## B1 YN, -0.8% biaxial strain parallel to (110)
MACE-MPA-0+D3(BJ) (machine-learned potential) results
wavenumber of the lowest-lying optical phonon at the Brillouin zone centre (negative if imaginary): 225.0 cm^-1

## NbVB6 (niobium vanadium boride) (#8)
hybrid DFT (HSE06) results
wavenumber of the lowest-lying optical phonon at the Brillouin zone centre (negative if imaginary): 292.9 cm^-1

## intermetallic U2Ru2Ga (#127)
DFT (PBEsol) results
wavenumber of the lowest-lying optical phonon at the Brillouin zone centre (negative if imaginary): 59.04 cm^-1

## La2FeTiSe6 (Fm-3m)
MACE-MPA-0 (machine-learned potential) results
wavenumber of the lowest-lying optical phonon at the Brillouin zone centre (negative if imaginary): -99.04 cm^-1

## Ba3SrZn2O6 (barium strontium zinc oxide) (#5)
MACE-MPA-0 (machine-learned potential) results
wavenumber of the lowest-lying optical phonon at the Brillouin zone centre (negative if imaginary): -70.32 cm^-1

## Co2CuSi2 (R3m)
PET-OMat-S (machine-learned potential) results
wavenumber of the lowest-lying optical phonon at the Brillouin zone centre (negative if imaginary): 170.4 cm^-1

## Au6Cd (R-3)
PET-MAD-S 1.6 (machine-learned potential) results
wavenumber of the lowest-lying optical phonon at the Brillouin zone centre (negative if imaginary): 12.50 cm^-1

## intermetallic La3Ru2Zn4 (#12)
PET-OMat-S (machine-learned potential) results
wavenumber of the lowest-lying optical phonon at the Brillouin zone centre (negative if imaginary): 34.08 cm^-1

## Co3Pd5 (Pmm2)
SevenNet-0 (machine-learned potential) results
wavenumber of the lowest-lying optical phonon at the Brillouin zone centre (negative if imaginary): 54.30 cm^-1

## MgCdNi4Ga2 (Cmmm)
MACE-MPA-0 (machine-learned potential) results
wavenumber of the lowest-lying optical phonon at the Brillouin zone centre (negative if imaginary): 74.23 cm^-1

## AgH4WNTe4 (I-4)
PET-OMAD-S+D3(BJ) (machine-learned potential) results
wavenumber of the lowest-lying optical phonon at the Brillouin zone centre (negative if imaginary): -185.9 cm^-1

## intermetallic Ag8Sn (#139)
PET-OMAD-S (machine-learned potential) results
wavenumber of the lowest-lying optical phonon at the Brillouin zone centre (negative if imaginary): 84.48 cm^-1

## ZrNbF6 (zirconium niobium fluoride) (#225)
SevenNet-0 (machine-learned potential) results
wavenumber of the lowest-lying optical phonon at the Brillouin zone centre (negative if imaginary): -36.38 cm^-1

## HfPdNiGa (F-43m)
hybrid DFT (HSE06) results
wavenumber of the lowest-lying optical phonon at the Brillouin zone centre (negative if imaginary): 74.23 cm^-1

## Co2Ta2SiGe (#6)
MACE-MPA-0 (machine-learned potential) results
wavenumber of the lowest-lying optical phonon at the Brillouin zone centre (negative if imaginary): 91.16 cm^-1

## AuCd2InSe4 (gold cadmium indium selenide) (#121)
PET-OMAD-S+D3(BJ) (machine-learned potential) results
wavenumber of the lowest-lying optical phonon at the Brillouin zone centre (negative if imaginary): -26.31 cm^-1

## Ir6Pt (C2/m)
MACE-MPA-0 (machine-learned potential) results
wavenumber of the lowest-lying optical phonon at the Brillouin zone centre (negative if imaginary): 114.6 cm^-1

## CrTiF6 (chromium titanium fluoride) (#148)
PET-OMat-S (machine-learned potential) results
remark: doubtful: it relaxed to a cell whose proportions differ from the given one's by over 8%
wavenumber of the lowest-lying optical phonon at the Brillouin zone centre (negative if imaginary): -235.0 cm^-1

## Fe6Co2PtNi (P4mm)
EAM (force field) results
remark: doubtful: it relaxed to a cell whose proportions differ from the given one's by over 8%
wavenumber of the lowest-lying optical phonon at the Brillouin zone centre (negative if imaginary): 73.49 cm^-1

## ZrGeO4 (#166)
MACE-MPA-0 (machine-learned potential) results
wavenumber of the lowest-lying optical phonon at the Brillouin zone centre (negative if imaginary): -133.1 cm^-1

## ordered K0.5Na2.5As (#71)
DFT (LDA) results
wavenumber of the lowest-lying optical phonon at the Brillouin zone centre (negative if imaginary): 53.75 cm^-1

## BaAsTe2F (#12)
PET-MAD-S 1.6+D3(BJ) (machine-learned potential) results
remark: doubtful: it relaxed to a cell whose proportions differ from the given one's by over 8%
wavenumber of the lowest-lying optical phonon at the Brillouin zone centre (negative if imaginary): -74.46 cm^-1

## Ca2SrUO6 (R-3)
PBEsol+U+D4 results
wavenumber of the lowest-lying optical phonon at the Brillouin zone centre (negative if imaginary): 126.4 cm^-1
one-third of the trace of the high-frequency dielectric tensor: 3.905
n_∞ (orientational average): 1.976
double refraction (n_e − n_o): 0.069

## Al5P2BiSb2 (#160)
SevenNet-0 (machine-learned potential) results
wavenumber of the lowest-lying optical phonon at the Brillouin zone centre (negative if imaginary): 33.72 cm^-1

## BaNiPdP4 (barium nickel palladium phosphide) (#119)
SevenNet-l3i5 (machine-learned potential) results
wavenumber of the lowest-lying optical phonon at the Brillouin zone centre (negative if imaginary): 69.60 cm^-1

## intermetallic ZrMnPd6 (#123)
DFT (PBEsol) results
wavenumber of the lowest-lying optical phonon at the Brillouin zone centre (negative if imaginary): 84.97 cm^-1

## intermetallic MnCo3Pt2Ni2 (#115)
DFT (LDA) results
wavenumber of the lowest-lying optical phonon at the Brillouin zone centre (negative if imaginary): 103.8 cm^-1

## Cs2SiF6 (#225)
DFT (PBEsol) results
wavenumber of the lowest-lying optical phonon at the Brillouin zone centre (negative if imaginary): 61.07 cm^-1
one-third of the trace of the high-frequency dielectric tensor: 2.055
n_∞ (orientational average): 1.433
double refraction (n_e − n_o): 0.000
lab value: refractive index 1.3847 (at 589 nm)

## Al2NiIr2MnZr2 (#115)
DFT (r2SCAN) results
wavenumber of the lowest-lying optical phonon at the Brillouin zone centre (negative if imaginary): 100.4 cm^-1

## Ba2SrTi3O9 (barium strontium titanium oxide) (#8)
rigid-ion Morse (force field) results
remark: doubtful
wavenumber of the lowest-lying optical phonon at the Brillouin zone centre (negative if imaginary): 91.33 cm^-1

## intermetallic Ir2HgGa (#225)
PET-MAD-S 1.6 (machine-learned potential) results
wavenumber of the lowest-lying optical phonon at the Brillouin zone centre (negative if imaginary): 98.05 cm^-1

## Nb4AlGeC2 (P-6m2)
HSEsol results
wavenumber of the lowest-lying optical phonon at the Brillouin zone centre (negative if imaginary): 97.21 cm^-1